[LDA] polar orthorhombic (Pca2_1) HfO₂, Sr on 3.12% of cation sites, compensating O vacancies on 1.56% of O sites, uncompensated O vacancies on 1.56% of O sites, fully relaxed, one Hf₃₁SrO₆₂ SQS, uniform switching through the tetragonal P4_2/nmc structure (remark: the same calculation in r2SCAN+rVV10 missed its lab check; the tetragonal structure is distorted; real films switch at far lower fields): intrinsic switching field from the maximum slope of the energy path, forward = 18.1 MV/cm, backward-switching intrinsic E_c, from the steepest gradient of the energy–polarization path = 14.7 MV/cm
[PBEsol] HfO₂ (polar orthorhombic Pca2₁) doped with Sc on 12.5% of the cation sublattice and charge-balanced by vacancies on 3.12% of O sites, 0% biaxially strained (001) film, disorder represented by a single Hf₂₈Sc₄O₆₂ SQS, concerted polarization flip along the tetragonal pathway (remark: the same calculation in r2SCAN+rVV10 missed its lab check; the tetragonal structure is distorted; real films switch at far lower fields): intrinsic switching field from the maximum slope of the energy path, forward = 15.8 MV/cm, backward-switching intrinsic E_c, from the steepest gradient of the energy–polarization path = 12.2 MV/cm